Computed values

formula	space group	functional	result
Ru2Si	Pnma	r2SCAN meta-GGA	current spin polarization (I_maj − I_min)/(I_maj + I_min) 0.00 %; lowest intraband plasma frequency over all polarization directions 2.94 eV; largest principal plasma frequency 4.45 eV; resistivity × mean free path (ρλ) 12.5 10⁻¹⁶ Ω m²; ρλ along the best axis 9.1 10⁻¹⁶ Ω m²; ρ0λ along the worst transport axis 16.0 10⁻¹⁶ Ω m²
CeAuIn	P-62m	r2SCAN meta-GGA	mass per unit volume 10.10 g/cm³; energy above the lowest-energy combination of other phases -61 meV per atom; cohesion energy 4.07 eV atom⁻¹; DOS(EF) 0.49 per eV per atom
Cu2Ga2Se3S	C2	perturbation theory (r2SCAN)	high-frequency dielectric constant ε∞ used in the AMSET calculation 8.8
Li3H2	R-3m	r2SCAN+rVV10	net magnetic moment μ 0.00 Bohr magnetons per atom